EAM (force field) predicts that Ti7Ni3 (#186) has a shear modulus (Hill average) of 21.08 GPa, a Young's modulus (Hill average) of 59.45 GPa, an elastic constant C11 of 143.9 GPa, an elastic constant C12 of 82.67 GPa, an elastic constant C13 of 104.3 GPa and an elastic constant C33 of 120.6 GPa.
HSEsol gives MnPd6Bi (#123) a density of states within about 0.4 eV of the Fermi level of 0.428 states/eV per atom, a spin polarisation near the Fermi level of -8.87 % and a largest spin moment on one atom of 4.485 μB.
HSE06 predicts that a neutral Pt interstitial in BaPt4Pd8 (C2/m) (26-atom cell) has a density of states within about 0.4 eV of the Fermi level of 0.728 states/eV per atom.
v2-sregTM predicts that Zr2VTe6 (#12) has a calculated band gap of 0.00 eV.
HSE06 gives the (001) surface plane of MgYPd (#62) (17.1 Å thick film) a density of states within about 0.2 eV of the Fermi level of 0.560 states/eV per atom.
r²SCAN gives the (100) surface of Fe5Co4 (I4/mmm) (8.4 Å film) a density of states within about 0.2 eV of the Fermi level of 0.589 states/eV per atom, a spin polarisation near the Fermi level of -58.58 % and a largest spin moment on one atom of 3.213 μB.
optB88-vdW predicts that a slab cut parallel to the (100) plane of ZrIrSi (roughly 13 Å in thickness, outermost Si sites occupied by Ge) has a density of states within about 0.2 eV of the Fermi level of 0.672 states/eV per atom.
HSE06 gives BaInCrF6 (#156) a calculated widest gap near the Fermi level of 4.020 eV, a calculated gap between filled and empty levels of 4.020 eV and a largest spin moment on one atom of 2.859 μB.
r²SCAN predicts that Nb substituting for Ti (site 3 of 4) in HfTi4C2N3 (R3m) (1 in 16) has a substitution energy of 1.06 eV.
GGA-PBEsol predicts that the (100) surface plane of Rh2InSn (#139) (8.7 Å thick film) has a density of states within about 0.2 eV of the Fermi level of 0.570 states/eV per atom.
r²SCAN gives a neutral Mn vacancy in Mg3MnN3 (Cmcm) (28-atom cell) a mean outward shift of the defect site's first shell of neighbours of 0.203 Å and a largest shift of a host atom of 0.671 Å.
MS-B86bl predicts that RhAl6Ge2 (#189) (remark: doubtful: it includes the strain energy of another functional's geometry) has an energy of formation of -0.29 eV per atom.